Computed values

hexagonal La-Zn-Cd compound LaZnCd [P63/mmc, #194]; HSE (remark: doubtful: the cell and its end members may not have kept one structure); mixing energy relative to LaCd2 and LaZn2 in the P6/mmm structure 17.71 meV atom⁻¹
hexagonal La-Zn-Cd compound La2Zn3Cd [P-6m2, #187]; r²SCAN (remark: doubtful: the cell and its end members may not have kept one structure); mixing energy relative to LaCd2 and LaZn2 in the P6/mmm structure 20.89 meV atom⁻¹